Relaxed structures from a DFT study of these cases:
- an N vacancy with added H near the interface of Si3N4 on Si(001)
- an N vacancy near the interface of Si3N4 on Si(001)

They can include metastable forms and reference structures, such as a clean host or a free molecule. Learned potentials proposed many of the starting structures, and made any amorphous part.

A periodic cell (H19N71Si163, charge +1, net moment 1 μB), relaxed in r2SCAN:
253
Lattice="11.5491 0 0 0 11.5491 0 0.5542 0.4135 28.1478" pbc="T T T"
N 6.854 3.515 0.023
N 11.392 5.035 0.066
Si 6.58 8.926 0.078
N 6.586 10.609 0.171
H 0.094 5.999 0.252
N 4.029 3.949 0.466
N 4.163 0.183 0.599
Si 9.734 0.444 0.824
Si 9.927 4.547 0.974
Si 9.729 8.448 0.982
Si 2.47 3.471 1.152
Si 5.635 3.79 1.214
Si 2.812 7.723 1.333
Si 2.548 11.509 1.261
Si 5.652 11.392 1.445
Si 5.208 7.817 1.562
Si 9.978 2.365 2.225
Si 2.118 5.664 2.349
Si 9.769 6.374 2.378
Si 5.883 5.792 2.517
Si 9.633 10.188 2.492
Si 5.99 1.911 2.582
Si 2.158 9.628 2.591
Si 2.27 1.809 2.708
Si 5.715 9.657 2.954
Si 8.037 2.16 3.725
Si 0.18 6.049 3.708
Si 0.205 2.147 3.797
Si 7.872 6.043 3.775
Si 0.096 9.876 3.779
Si 3.961 5.763 3.892
Si 7.826 9.839 3.964
Si 4.145 1.929 4.061
Si 3.833 9.725 4.234
Si 0.181 4.106 5.118
Si 7.927 4.074 5.12
Si 0.161 7.919 5.149
Si 0.162 0.221 5.199
Si 7.891 0.268 5.227
Si 7.851 7.878 5.247
Si 4.041 3.924 5.308
Si 3.943 7.69 5.325
Si 4 0.119 5.497
Si 9.824 4.058 6.521
Si 9.805 0.179 6.603
Si 2.058 4.03 6.57
Si 6.016 4.031 6.562
Si 2.015 7.84 6.617
Si 5.925 7.834 6.601
Si 9.805 7.854 6.559
Si 2.008 0.2 6.692
Si 6.008 0.185 6.685
Si 9.806 2.15 7.918
Si 9.807 5.947 7.941
Si 5.97 2.147 7.98
Si 2.031 2.152 7.988
Si 2.047 5.931 7.965
Si 5.962 5.93 7.961
Si 2.061 9.764 7.973
Si 5.965 9.754 7.972
Si 9.799 9.767 7.951
Si 4.001 2.156 9.294
Si 7.902 2.152 9.315
Si 11.679 2.152 9.35
Si 11.704 5.935 9.341
Si 4.002 5.959 9.286
Si 7.88 5.951 9.312
Si 7.876 9.739 9.336
Si 11.711 9.744 9.348
Si 4.012 9.775 9.303
Si 4.008 0.186 10.59
Si 7.882 0.184 10.595
Si 11.711 0.173 10.619
Si 3.99 4.073 10.678
Si 7.873 4.069 10.712
Si 11.707 4.064 10.74
Si 4.006 7.85 10.697
Si 7.863 7.822 10.737
Si 11.716 7.822 10.748
Si 5.941 0.224 11.913
Si 2.095 0.207 11.952
Si 5.906 4.091 12.037
Si 9.792 11.67 11.952
Si 2.102 4.086 12.092
Si 9.789 4.079 12.086
Si 2.11 7.837 12.118
Si 5.91 7.836 12.097
Si 9.784 7.794 12.108
Si 9.808 2.058 13.242
Si 2.135 2.108 13.344
Si 5.875 2.13 13.298
Si 2.064 9.861 13.328
Si 5.969 9.877 13.274
Si 9.78 9.77 13.355
Si 2.127 5.937 13.596
Si 5.872 5.92 13.552
Si 9.792 5.926 13.588
Si 7.858 2.016 14.493
Si 11.716 2.029 14.583
Si 4.04 10.027 14.567
Si 7.847 9.753 14.685
Si 11.694 9.787 14.707
Si 4.019 2.198 14.773
Si 7.799 5.862 14.913
Si 11.75 5.936 14.982
Si 4.016 5.94 15.104
Si 7.839 11.747 15.924
Si 7.887 3.737 16.029
Si 4.1 8.23 15.975
Si 11.635 11.734 16.013
Si 3.996 0.293 16.115
Si 11.699 3.799 16.084
Si 7.754 7.877 16.152
Si 11.82 7.99 16.24
Si 3.977 3.819 16.543
H 9.596 9.801 17.148
Si 9.68 0.681 17.282
Si 9.786 3.149 17.28
Si 9.726 8.31 17.308
Si 2.329 8.707 17.384
Si 6.005 11.723 17.376
Si 1.982 11.801 17.394
Si 5.892 8.564 17.453
Si 6.181 3.238 17.57
Si 1.79 3.319 17.709
N 6.083 10.168 18.168
N 2.105 10.268 18.262
N 6.232 1.568 18.492
N 1.632 1.656 18.479
N 2.74 7.477 18.548
N 6.697 4.418 18.82
N 5.626 7.473 18.775
N 9.782 3.992 18.883
N 1.309 4.539 18.916
H 11.563 7.219 18.933
H 6.851 10.129 18.85
H 6.449 6.991 19.117
N 3.97 5.166 19.329
Si 4.152 6.896 19.391
Si 9.939 11.155 19.393
N 11.144 9.891 19.45
Si 8.211 4.142 19.645
Si 1.341 7.369 19.559
Si 9.831 8.718 19.612
Si 11.319 4.254 19.752
Si 1.257 10.16 19.801
Si 5.363 4.394 19.942
Si 0.789 1.374 20.04
H 5.005 2.91 20.11
N 8.756 10.089 20.122
N 10.679 0.865 20.227
Si 6.43 1.661 20.209
Si 2.451 4.914 20.215
H 10.074 1.654 20.415
N 7.657 2.738 20.631
N 0.491 2.931 20.639
N 1.656 8.753 20.578
N 1.743 6.341 20.815
N 1.609 11.552 20.809
H 4.034 10.239 20.864
N 9.308 7.775 20.991
H 6.177 8.767 20.954
N 8.374 5.095 21.086
N 4.169 7.134 21.18
N 10.94 5.066 21.268
N 5.959 0.624 21.495
N 5.728 4.944 21.525
Si 2.599 7.716 21.541
H 6.589 5.486 21.571
Si 8.379 9.236 21.609
N 3.106 4.32 21.72
Si 9.611 6.174 21.693
N 6.645 9.255 21.718
N 4.014 10.39 21.875
Si 11.239 3.476 22.031
Si 8.275 3.634 22.001
Si 4.301 5.636 22.155
Si 2.678 11.467 22.221
N 3.234 1.57 22.327
Si 4.956 1.822 22.343
N 9.746 2.77 22.325
Si 5.704 10.565 22.311
H 11.617 8.755 22.495
Si 2.523 3.09 22.798
H 11.05 11.538 22.812
N 11.326 7.956 23.049
N 2.437 8.07 23.124
N 0.833 3.014 23.187
N 8.988 9.539 23.241
N 9.302 6.418 23.424
N 7.985 3.819 23.701
Si 9.841 8.082 23.842
N 2.128 10.839 23.805
N 10.917 11.513 23.823
N 8.236 0.93 23.876
Si 9.101 2.41 23.879
N 4.258 5.89 23.86
Si 1.128 7.415 23.934
N 5.47 1.965 23.966
N 6.083 10.804 24.01
N 1.39 5.767 24.05
H 4.472 7.929 24.194
Si 9.258 11.072 24.204
N 3.113 3.5 24.339
Si 2.69 9.239 24.326
Si 6.634 0.832 24.535
H 0.631 5.252 24.491
Si 8.401 5.333 24.489
Si 2.852 5.177 24.718
N 4.329 8.809 24.679
Si 12.001 2.736 24.823
Si 0.827 11.533 24.785
N 7.047 6.296 24.883
N 10.289 2.528 25.025
Si 5.502 5.632 25.014
Si 4.464 2.784 25.133
N 1.423 8.419 25.329
Si 5.579 9.745 25.302
N 1.306 1.486 25.538
N 10.116 8.39 25.56
N 5.238 4.142 25.806
N 11.958 4.085 25.873
N 8.829 10.825 25.876
N 9.119 4.878 26.009
Si 10.319 3.721 26.23
N 11.922 10.702 26.156
N 6.598 0.966 26.255
N 6.995 8.831 26.284
Si 11.684 9.025 26.273
N 3.926 1.728 26.368
Si 6.769 7.071 26.445
Si 8.833 9.207 26.368
N 2.818 5.326 26.457
N 5.185 6.528 26.549
N 4.745 10.564 26.516
Si 5.035 0.608 27.035
Si 2.298 1.715 26.97
H 4.042 10.013 26.994
Si 1.415 4.579 27.144
Si 4.439 5.076 27.075
Si 8.029 11.91 27.086
H 10.277 3.231 27.604
Si 8.582 5.064 27.683
N 7.786 6.563 27.686
Si 12.008 11.062 27.841
N 9.061 1.321 27.921
N 2.044 3.191 27.94
H 2.992 8.322 28.048
N 11.614 9.234 28.035
N 2.04 11.879 28.013
H 7.752 2.961 28.131
H 8.378 7.289 28.081
N 8.856 8.971 28.072

A periodic cell (H19N71Si163, charge +1, net moment 1 μB), relaxed in r2SCAN:
253
Lattice="11.5491 0 0 0 11.5491 0 0.5542 0.4135 28.1478" pbc="T T T"
N 6.854 3.526 0.028
N 11.394 5.031 0.076
Si 6.58 8.941 0.075
N 6.574 10.627 0.149
H 0.103 5.991 0.268
N 4.034 3.953 0.47
N 4.163 0.203 0.59
Si 9.733 0.453 0.821
Si 9.928 4.549 0.985
Si 9.733 8.457 0.981
Si 2.475 3.474 1.155
Si 5.639 3.8 1.222
Si 2.813 7.729 1.332
Si 2.55 11.518 1.257
Si 5.653 11.408 1.438
Si 5.209 7.827 1.558
Si 9.975 2.368 2.231
Si 2.12 5.67 2.352
Si 9.771 6.382 2.381
Si 5.885 5.804 2.52
Si 9.635 10.197 2.491
Si 5.991 1.919 2.587
Si 2.161 9.636 2.588
Si 2.268 1.812 2.71
Si 5.718 9.669 2.946
Si 8.036 2.163 3.731
Si 0.181 6.055 3.71
Si 0.204 2.15 3.8
Si 7.873 6.049 3.778
Si 0.098 9.882 3.779
Si 3.962 5.77 3.894
Si 7.827 9.846 3.962
Si 4.144 1.932 4.064
Si 3.837 9.731 4.231
Si 0.179 4.11 5.12
Si 7.926 4.079 5.123
Si 0.161 0.224 5.202
Si 7.889 0.27 5.23
Si 0.161 7.925 5.15
Si 7.85 7.885 5.249
Si 4.041 3.928 5.309
Si 3.942 7.697 5.326
Si 3.999 0.122 5.5
Si 9.823 4.06 6.523
Si 9.803 0.181 6.606
Si 2.057 4.032 6.571
Si 6.015 4.033 6.565
Si 2.014 7.845 6.62
Si 5.924 7.838 6.604
Si 9.803 7.859 6.56
Si 2.007 0.202 6.695
Si 6.007 0.186 6.688
Si 9.803 2.152 7.92
Si 9.804 5.95 7.941
Si 5.968 2.148 7.983
Si 2.03 2.154 7.991
Si 2.045 5.933 7.966
Si 5.959 5.932 7.963
Si 2.058 9.767 7.979
Si 5.962 9.756 7.977
Si 9.796 9.769 7.955
Si 3.999 2.156 9.297
Si 7.9 2.152 9.318
Si 11.701 5.934 9.341
Si 3.999 5.958 9.289
Si 7.878 5.95 9.315
Si 7.874 9.74 9.341
Si 4.008 9.775 9.308
Si 11.676 2.152 9.351
Si 11.706 9.746 9.353
Si 4.003 0.187 10.596
Si 7.878 0.184 10.601
Si 11.703 0.176 10.624
Si 3.986 4.071 10.682
Si 7.869 4.069 10.715
Si 11.702 4.063 10.743
Si 4.002 7.848 10.701
Si 7.859 7.821 10.74
Si 11.713 7.82 10.748
Si 5.937 0.223 11.919
Si 2.088 0.207 11.957
Si 5.903 4.088 12.041
Si 9.786 11.671 11.962
Si 2.096 4.083 12.094
Si 9.784 4.075 12.091
Si 2.104 7.834 12.121
Si 5.905 7.832 12.099
Si 9.782 7.787 12.108
Si 5.869 2.128 13.306
Si 9.792 2.058 13.258
Si 2.059 9.859 13.329
Si 5.965 9.873 13.276
Si 2.123 2.107 13.35
Si 9.781 9.761 13.354
Si 2.122 5.932 13.598
Si 5.867 5.915 13.556
Si 9.786 5.921 13.592
Si 7.842 2.017 14.517
Si 11.704 2.027 14.593
Si 4.033 10.025 14.566
Si 7.85 9.741 14.679
Si 11.693 9.781 14.713
Si 4.008 2.199 14.777
Si 7.794 5.85 14.918
Si 11.744 5.927 14.985
Si 4.008 5.931 15.105
Si 7.833 11.725 15.922
Si 4.106 8.223 15.966
Si 11.624 11.727 16.018
Si 3.993 0.29 16.113
Si 7.848 3.74 16.06
Si 11.677 3.795 16.098
Si 7.759 7.868 16.149
Si 11.828 7.979 16.243
Si 3.97 3.813 16.552
H 9.596 9.785 17.165
Si 9.665 0.673 17.288
Si 9.757 3.149 17.292
Si 9.733 8.293 17.309
Si 2.346 8.687 17.387
Si 6 11.713 17.372
Si 1.978 11.793 17.388
Si 5.893 8.541 17.453
Si 6.152 3.213 17.616
Si 1.778 3.319 17.712
N 6.064 10.146 18.173
N 2.112 10.256 18.256
N 1.617 1.648 18.476
N 6.234 1.57 18.471
N 2.762 7.448 18.552
N 5.646 7.401 18.746
H 6.841 10.109 18.845
N 9.752 3.986 18.9
N 6.632 4.369 18.893
N 1.295 4.536 18.928
H 6.404 6.735 18.864
H 11.574 7.22 18.932
N 3.976 5.109 19.384
Si 4.174 6.838 19.388
Si 9.912 11.143 19.397
N 11.143 9.886 19.453
Si 1.355 7.361 19.553
Si 9.851 8.688 19.616
Si 8.173 4.118 19.68
Si 11.297 4.246 19.754
Si 1.256 10.152 19.787
Si 0.77 1.368 20.029
Si 6.934 1.271 20.095
Si 5.319 4.257 20.055
N 8.766 10.036 20.117
N 10.666 0.848 20.236
Si 2.435 4.907 20.232
H 4.876 2.844 20.299
H 10.065 1.641 20.423
N 0.48 2.92 20.641
N 1.675 8.752 20.567
N 7.638 2.731 20.669
N 1.739 6.343 20.823
H 4.059 10.306 20.844
N 1.605 11.551 20.8
N 9.319 7.752 21.003
H 6.179 8.768 20.956
N 8.354 5.082 21.116
N 4.182 7.117 21.182
N 10.933 5.056 21.275
N 5.981 0.651 21.503
Si 2.611 7.713 21.532
N 5.706 4.873 21.626
H 6.558 5.434 21.625
Si 8.387 9.212 21.603
Si 9.6 6.154 21.702
N 6.648 9.262 21.716
N 3.075 4.339 21.756
N 4.023 10.419 21.861
Si 11.237 3.47 22.034
Si 8.275 3.612 22.018
Si 4.29 5.638 22.181
Si 2.657 11.458 22.199
N 3.235 1.593 22.309
N 9.755 2.762 22.349
Si 5.719 10.568 22.312
Si 4.922 1.638 22.38
H 11.608 8.755 22.477
Si 2.51 3.118 22.819
H 11.046 11.553 22.803
N 11.329 7.969 23.053
N 2.442 8.085 23.113
N 0.829 3.009 23.195
N 8.984 9.533 23.241
N 9.31 6.411 23.438
N 7.995 3.809 23.726
Si 9.844 8.078 23.843
N 2.134 10.856 23.792
N 10.918 11.515 23.814
N 8.246 0.934 23.87
N 5.481 2.023 23.913
Si 9.115 2.413 23.898
N 4.242 5.915 23.885
Si 1.133 7.432 23.927
N 6.074 10.829 24.012
N 1.383 5.784 24.066
H 4.475 7.935 24.196
Si 9.261 11.067 24.195
Si 2.696 9.249 24.317
N 3.105 3.516 24.355
Si 6.651 0.853 24.518
H 0.618 5.276 24.504
Si 8.406 5.328 24.501
Si 2.843 5.199 24.736
N 4.338 8.825 24.665
Si 12.001 2.74 24.833
Si 0.825 11.541 24.779
N 7.051 6.296 24.89
Si 5.5 5.646 25.02
N 10.294 2.52 25.053
Si 4.46 2.811 25.133
N 1.433 8.437 25.322
Si 5.585 9.753 25.305
N 1.315 1.488 25.532
N 10.121 8.396 25.561
N 5.244 4.152 25.81
N 11.964 4.09 25.88
N 8.827 10.831 25.868
N 9.126 4.878 26.023
N 11.921 10.711 26.15
N 6.598 0.993 26.233
Si 10.325 3.723 26.248
N 3.934 1.725 26.341
N 6.998 8.838 26.279
Si 11.689 9.034 26.269
Si 6.776 7.077 26.449
Si 8.837 9.215 26.367
N 2.82 5.339 26.473
N 4.75 10.573 26.515
N 5.19 6.538 26.557
Si 5.043 0.617 27.029
Si 2.306 1.716 26.962
H 4.06 10.019 27.008
Si 4.442 5.087 27.084
Si 8.031 11.923 27.072
Si 1.42 4.58 27.153
H 10.301 3.242 27.625
Si 8.587 5.073 27.694
N 7.795 6.575 27.689
Si 12.01 11.072 27.836
N 9.063 1.33 27.912
N 2.059 3.189 27.935
H 2.993 8.329 28.046
N 11.616 9.244 28.031
N 2.047 11.882 28.005
H 7.751 2.972 28.134
H 8.382 7.3 28.089
N 8.857 8.989 28.072

A periodic cell (H19N71Si163, charge +1, net moment 1 μB), relaxed in r2SCAN:
253
Lattice="11.5491 0 0 0 11.5491 0 0.5542 0.4135 28.1478" pbc="T T T"
N 6.839 3.531 0.02
N 11.376 5.049 0.067
Si 6.575 8.938 0.073
N 6.579 10.62 0.168
H 0.088 6.008 0.266
N 4.016 3.967 0.471
N 4.156 0.178 0.6
Si 9.728 0.449 0.823
Si 9.911 4.561 0.978
Si 9.723 8.453 0.98
Si 2.457 3.482 1.156
Si 5.625 3.802 1.216
Si 2.809 7.729 1.333
Si 2.541 11.512 1.264
Si 5.647 11.398 1.446
Si 5.205 7.825 1.558
Si 9.971 2.372 2.223
Si 2.111 5.673 2.353
Si 9.762 6.384 2.383
Si 5.878 5.801 2.518
Si 9.631 10.193 2.491
Si 5.984 1.918 2.579
Si 2.154 9.632 2.593
Si 2.264 1.814 2.707
Si 5.714 9.662 2.954
Si 8.031 2.162 3.723
Si 0.174 6.054 3.711
Si 0.199 2.151 3.796
Si 7.866 6.046 3.778
Si 0.092 9.877 3.78
Si 3.957 5.768 3.893
Si 7.825 9.841 3.963
Si 4.141 1.932 4.06
Si 3.832 9.728 4.234
Si 0.178 4.108 5.118
Si 7.925 4.075 5.12
Si 0.159 0.224 5.197
Si 7.889 0.27 5.225
Si 0.158 7.922 5.151
Si 7.849 7.88 5.249
Si 4.04 3.926 5.308
Si 3.941 7.692 5.326
Si 3.999 0.122 5.496
Si 9.822 4.057 6.52
Si 9.803 0.179 6.601
Si 2.057 4.03 6.569
Si 6.016 4.029 6.562
Si 2.014 7.841 6.617
Si 5.924 7.833 6.602
Si 9.803 7.854 6.56
Si 2.007 0.201 6.69
Si 6.008 0.185 6.684
Si 9.806 2.149 7.917
Si 9.807 5.945 7.94
Si 9.799 9.767 7.949
Si 5.972 2.144 7.98
Si 2.033 2.151 7.987
Si 2.048 5.93 7.965
Si 5.964 5.928 7.961
Si 2.063 9.764 7.971
Si 5.966 9.753 7.971
Si 7.904 2.147 9.316
Si 11.681 2.149 9.348
Si 4.003 2.152 9.293
Si 7.882 5.946 9.313
Si 11.705 5.93 9.339
Si 4.004 5.955 9.285
Si 7.878 9.736 9.335
Si 11.712 9.742 9.344
Si 4.014 9.772 9.3
Si 4.012 0.181 10.589
Si 7.886 0.178 10.597
Si 11.714 0.17 10.616
Si 3.995 4.068 10.676
Si 7.877 4.063 10.712
Si 11.711 4.059 10.739
Si 4.01 7.847 10.694
Si 7.868 7.819 10.736
Si 11.719 7.819 10.741
Si 2.099 0.2 11.949
Si 5.945 0.217 11.914
Si 5.911 4.083 12.036
Si 9.799 11.66 11.952
Si 2.107 4.079 12.089
Si 9.794 4.069 12.088
Si 2.112 7.832 12.11
Si 5.914 7.831 12.094
Si 9.791 7.788 12.104
Si 9.812 2.045 13.244
Si 2.143 2.1 13.34
Si 5.882 2.122 13.3
Si 2.066 9.852 13.322
Si 5.973 9.869 13.276
Si 9.791 9.759 13.357
Si 5.881 5.915 13.547
Si 2.135 5.934 13.587
Si 9.801 5.921 13.583
Si 7.862 2.006 14.498
Si 11.726 2.009 14.579
Si 4.037 10.019 14.562
Si 7.856 9.749 14.681
Si 11.707 9.77 14.713
Si 4.024 2.188 14.773
Si 7.811 5.857 14.905
Si 11.762 5.922 14.976
Si 4.021 5.936 15.092
Si 7.837 11.734 15.931
Si 7.894 3.738 16.021
Si 4.121 8.223 15.97
Si 11.646 11.718 16.017
Si 4.005 0.277 16.112
Si 11.707 3.782 16.073
Si 7.772 7.874 16.144
Si 11.842 7.967 16.246
Si 3.993 3.825 16.527
H 9.627 9.783 17.145
Si 9.687 0.676 17.273
Si 9.796 3.145 17.272
Si 9.745 8.291 17.306
Si 2.36 8.665 17.396
Si 6.004 11.725 17.389
Si 1.996 11.774 17.396
Si 5.912 8.553 17.455
Si 6.182 3.257 17.553
Si 1.804 3.296 17.689
N 6.072 10.155 18.187
N 2.129 10.235 18.267
N 6.198 1.61 18.438
N 1.641 1.639 18.482
N 2.779 7.419 18.564
N 5.675 7.387 18.73
N 6.732 4.447 18.797
H 6.412 6.689 18.786
N 9.81 3.99 18.874
N 1.321 4.523 18.903
H 6.842 10.127 18.868
H 11.593 7.155 18.951
N 4.031 5.077 19.397
Si 4.21 6.822 19.377
N 11.153 9.883 19.445
Si 9.947 11.153 19.379
Si 8.232 4.14 19.635
Si 1.372 7.319 19.568
Si 9.835 8.715 19.607
Si 11.329 4.246 19.749
Si 1.263 10.135 19.793
Si 0.786 1.364 20.039
Si 5.439 4.206 19.999
N 8.767 10.085 20.1
N 10.678 0.863 20.226
Si 6.219 1.906 20.18
Si 2.468 4.897 20.161
H 10.06 1.649 20.39
N 7.679 2.745 20.613
N 1.659 8.718 20.569
N 0.503 2.925 20.653
N 1.802 6.299 20.841
H 4.021 10.275 20.843
N 1.603 11.532 20.805
H 6.204 8.862 20.892
N 9.316 7.789 20.996
N 8.391 5.107 21.076
N 4.207 7.154 21.169
N 10.953 5.071 21.262
H 3.872 3.547 21.41
N 5.879 0.724 21.462
H 6.636 5.489 21.541
Si 2.627 7.717 21.539
N 5.767 4.95 21.552
Si 8.382 9.26 21.595
N 3.127 4.221 21.702
Si 9.612 6.183 21.686
N 6.647 9.327 21.685
N 4.006 10.398 21.858
Si 11.219 3.481 22.027
Si 8.264 3.638 21.982
Si 4.409 5.737 22.166
Si 2.656 11.445 22.224
N 9.737 2.781 22.34
Si 5.701 10.645 22.265
N 3.173 1.553 22.394
Si 4.908 1.848 22.371
H 11.62 8.749 22.474
H 11.041 11.562 22.812
Si 2.441 3.018 22.906
N 11.329 7.962 23.043
N 2.447 8.061 23.121
N 0.775 3.029 23.226
N 8.987 9.555 23.233
N 9.3 6.43 23.42
N 7.973 3.838 23.694
Si 9.838 8.095 23.831
N 2.112 10.82 23.806
N 10.909 11.536 23.823
N 8.22 0.945 23.872
Si 9.076 2.43 23.883
N 4.26 5.899 23.863
Si 1.126 7.411 23.922
N 5.451 1.983 23.987
N 1.399 5.757 24.021
N 6.067 10.833 23.985
H 4.484 7.944 24.186
Si 9.247 11.09 24.198
Si 2.687 9.229 24.331
N 3.102 3.513 24.37
H 0.637 5.234 24.448
Si 6.621 0.849 24.532
Si 8.392 5.349 24.48
Si 2.849 5.193 24.73
N 4.328 8.816 24.678
Si 0.819 11.53 24.784
Si 11.943 2.726 24.86
N 7.038 6.315 24.878
Si 5.503 5.64 25.026
N 10.241 2.53 25.06
Si 4.462 2.793 25.159
N 1.419 8.402 25.326
Si 5.576 9.771 25.278
N 1.294 1.489 25.538
N 10.112 8.401 25.552
N 5.222 4.16 25.821
N 11.931 4.093 25.883
N 8.827 10.84 25.872
N 9.099 4.904 26.009
Si 10.287 3.744 26.246
N 11.925 10.695 26.153
N 6.591 0.976 26.255
N 6.992 8.851 26.272
Si 11.681 9.019 26.27
N 3.915 1.736 26.384
Si 6.761 7.095 26.44
Si 8.83 9.222 26.361
N 2.802 5.35 26.463
N 5.177 6.546 26.548
N 4.739 10.575 26.501
Si 5.029 0.611 27.039
Si 2.286 1.722 26.978
H 4.051 10.011 26.984
Si 1.397 4.591 27.147
Si 4.424 5.102 27.086
Si 8.023 11.921 27.084
H 10.242 3.253 27.619
Si 8.564 5.087 27.686
N 7.769 6.585 27.687
Si 12.001 11.06 27.839
N 9.054 1.33 27.924
N 2.033 3.204 27.938
H 2.987 8.33 28.048
N 11.61 9.231 28.032
N 2.03 11.885 28.017
H 7.739 2.979 28.125
H 8.369 7.309 28.076
N 8.853 8.984 28.065
